Simulation summary

Formula  Theory  Total dipole moment [D]
gaseous MoOClI3  ωB97X-D3(BJ)  0.55